Simulation summary

According to ωB97X-D3(BJ), gaseous Ni(N2) (name: (dinitrogen)nickel) has a Ni-N distance (center to ligand) of 1.716 Å.